formula & system & method & remark & result \\
\hline
Bi at the Σ5 symmetric tilt grain boundary with [001] tilt axis and (310) GB plane in bcc Mo & areal solute density 1/0.78 nm⁻² & PBEsol & only its sign in r2SCAN was checked against measurements & free-surface minus interface segregation energy per solute atom (Rice-Wang, negative = embrittling), with the most stable site on either fracture surface -3.25 eV \\
Mg substituting for Al at the Σ5 (310)[001] symmetric tilt grain boundary in θ-CuAl2 & one solute atom per 0.91 nm² & PBEsol & not checked against measurements & free-surface minus interface segregation energy per solute atom (Rice-Wang, negative = embrittling), with the most stable site on either fracture surface -0.07 eV \\
Si substituting for Sc at the coincidence interface of Al3Sc(111) with Si-terminated 3C-SiC(111) & interfacial solute density of one atom per 1.16 nm², 4:13 surface cells in coincidence at 13.9°, SiC side strained by 4.1% and 4.1% & r2SCAN & this method missed its lab check; an idealized interface, with no sites tried inside the SiC; the conductor would break within itself first & ΔW$_{sep}$ per solute atom (Rice-Wang), solute on the Al$_{3}$Sc fracture surface, negative for embrittlement 0.77 eV; areal change in work of separation caused by the solute (negative if embrittling), solute on the Al$_{3}$Sc fracture surface 0.11 J m-2 \\
Cu in place of Sc at the Al$_{3}$Sc(111)/AlN(000$\bar{1}$) (wurtzite, N-terminated) coincidence interface & interfacial solute density of one atom per 1.16 nm², 4:13 surface cells in coincidence at 13.9°, AlN side strained by 3.2% and 3.2% & PBEsol & the same calculation in r2SCAN missed its lab check; an idealized interface, with no sites tried inside the AlN; the conductor would break within itself first; the fracture surfaces are metastable & ΔW$_{sep}$ per solute atom (Rice-Wang), solute on the Al$_{3}$Sc fracture surface, negative for embrittlement 0.08 eV \\
Si substituting for Rh at the Σ3 (111)[1-10] symmetric tilt grain boundary in CsCl-type RhAl & one solute atom per 0.61 nm² & r2SCAN & not checked against measurements; the fracture surfaces are metastable & free-surface minus interface segregation energy per solute atom (Rice-Wang, negative = embrittling), with the most stable site on either fracture surface -1.55 eV; change in work of separation per unit area (solute at its most stable site on either fracture surface) -0.40 J m-2 \\
interfacial Ta at coincident Mo(110)/Ti(0001) & one impurity atom per 1.05 nm², near-coincidence match of 15:14 surface cells, in-plane rotation 0.4°, misfit accommodated by straining the titanium 1.4% and -0.6% & r2SCAN & this method missed its lab check; an idealized interface, with no sites tried inside the Ti; the partner has distorted; the host has moments that may be an artifact & free-surface minus interface segregation energy per solute atom (Rice-Wang, negative = embrittling), with the solute on the Mo fracture surface -0.10 eV; areal change in interface separation energy caused by the solute, solute left on the Mo surface -0.02 J m-2 \\
tungsten substituting for cobalt at the coincidence interface between Si-terminated CoSi$_{2}$(111) and Ta-terminated WC-type TaN(0001) & interfacial solute density of one atom per 0.86 nm², 7:12 surface cells in coincidence at 10.9°, TaN side strained by -2.2% and -2.2% & PBEsol & the same calculation in r2SCAN missed its lab check; an idealized interface, with no sites tried inside the TaN; the conductor would break within itself first & ΔW$_{sep}$ per solute atom (Rice-Wang), solute on the TaN fracture surface, negative for embrittlement 2.90 eV \\
interfacial Si at coincident Ir(111)/Ti(0001) & one impurity atom per 1.02 nm², near-coincidence match of 16:13 surface cells, in-plane rotation 13.9°, misfit accommodated by straining the titanium 2.7% and 2.7% & PBEsol & the same calculation in r2SCAN missed its lab check; an idealized interface, with no sites tried inside the Ti; the interface's composition is only metastable; a lower structure may exist; the conductor would break within itself first & free-surface minus interface segregation energy per solute atom (Rice-Wang, negative = embrittling), with the solute on the Ti fracture surface -0.02 eV \\
P occupying Si sites at the coincidence-lattice interface of tetragonal MoSi$_{2}$(110) against Ta-terminated TaN(0001) (WC structure) & interfacial solute density of one atom per 0.71 nm², 4:9 surface cells in coincidence at 0.1°, TaN side strained by 2.8% and 2.5% & r2SCAN & this method missed its lab check; an idealized interface, with no sites tried inside the TaN; the host has moments that may be an artifact; the conductor would break within itself first & ΔW$_{sep}$ per solute atom (Rice-Wang), solute on the TaN fracture surface, negative for embrittlement -1.56 eV; areal change in work of separation caused by the solute (negative if embrittling), solute on the TaN fracture surface -0.35 J m-2 \\
Re at the Σ5 symmetric tilt grain boundary with [001] tilt axis and (310) GB plane in bcc W & areal solute density 1/0.79 nm⁻² & r2SCAN & only its sign was checked against measurements & free-surface minus interface segregation energy per solute atom (Rice-Wang, negative = embrittling), with the most stable site on either fracture surface 0.10 eV; change in work of separation per unit area (solute at its most stable site on either fracture surface) 0.02 J m-2 \\
solute Zr at the Mo(110)/bcc-Ta(110) CSL heterointerface & one impurity atom per 0.63 nm², near-coincidence match of 9:8 surface cells, in-plane rotation 19.5°, misfit accommodated by straining the tantalum 1.1% and 1.1% & r2SCAN & this method missed its lab check; an idealized interface, with no sites tried inside the Ta; an atom of the conductor has entered the other material & free-surface minus interface segregation energy per solute atom (Rice-Wang, negative = embrittling), with the solute on the Ta fracture surface 0.41 eV; areal change in interface separation energy caused by the solute, solute left on the Ta surface 0.10 J m-2 \\
W replacing Ni at the Σ11 (113)[1$\bar{1}$0] STGB in fluorite-structure NiSi$_{2}$ & areal solute density 1/0.72 nm⁻² & RPBE & not checked against measurements; the cut leaves faces that lie above the crystal's plain ones & Rice-Wang change in work of separation per solute atom, solute left in its as-cleaved position (negative if embrittling) 1.35 eV \\
Zr-segregated Ru(0001)/3C-SiC(111) coincidence interface, Si-terminated & interfacial solute density of one atom per 0.76 nm², 4:3 surface cells in coincidence at 30°, SiC side strained by 1.4% and 1.4% & PBEsol & the same calculation in r2SCAN missed its lab check; an idealized interface, with no sites tried inside the SiC; a lower, rearranged form on a fracture surface isn't counted & free-surface minus interface segregation energy per solute atom (Rice-Wang, negative = embrittling), with the solute on the Ru fracture surface 0.14 eV \\
Ge solute atom at the [001] symmetric tilt Σ5 (310) grain boundary in face-centred cubic Rh & areal solute density 1/0.91 nm⁻² & RPBE & only its sign in r2SCAN was checked against measurements & free-surface minus interface segregation energy per solute atom (Rice-Wang, negative = embrittling), with the most stable site on either fracture surface -0.84 eV \\
substitutional Cu on the Si site at the Si-terminated CoSi$_{2}$(111)/Ru(0001) coincidence interface & one impurity atom per 0.86 nm², near-coincidence match of 7:13 surface cells, in-plane rotation 5.2°, misfit accommodated by straining the ruthenium 2% and 2% & RPBE & the same calculation in r2SCAN missed its lab check; an idealized interface, with no sites tried inside the Ru; the conductor would break within itself first & ΔW$_{sep}$ per solute atom (Rice-Wang), solute on the CoSi$_{2}$ fracture surface, negative for embrittlement 0.22 eV \\